Calculated properties

Crystal	System	Functional	Remark	Result
Si(100)-2×1 with the dangling bond of every dimer atom saturated by one H	etch step (*Si)2(*SiH)Si• + Cl2(g) → (*Si)2(*SiH)SiCl + Cl(g) (the dangling bond taking Cl from Cl2), 1.18 nm² cell	r2SCAN+rVV10	this method missed its lab check on barriers; other bonds change too; semilocal DFT tends to lower or remove radicals' barriers	reverse barrier from the adsorbed products 3.39 eV; overall activation energy (maximum energy rise from any state to any later state, desorption included) 1.89 eV
Ge(111) covered by 1 ML F (one per top Ge atom)	etch step (*Ge)2GeF2 + Cl2(g) → (*Ge)GeClF2 + *GeCl (Cl2 breaking the Ge-Ge back bond; once the site has reacted with 1 F2), 1.25 nm² cell	RPBE//r2SCAN+rVV10	r2SCAN+rVV10 missed its lab check on barriers; a lower path may exist; an adsorbed atom starts beneath the surface; other bonds change too	activation barrier in the reverse direction 1.77 eV
α-cristobalite SiO₂(101) with 4.9 Q3 silanols per nm²	etch step (*O)3Si(OH) + HF(g) + NH3(g) → (*O)2SiF(OH) + *OH + NH3(g) (HF breaking the Si-O back bond, with NH3 as the proton's relay), 1.63 nm² cell	rev-vdW-DF2//r2SCAN+rVV10	r2SCAN+rVV10 missed its lab check on barriers; a barrierless path may exist; a higher saddle may lie on the way; the product is barely a minimum; the saddle covers only a later part of the step; the saddle covers only part of the step	reverse barrier from the adsorbed products 0.00 eV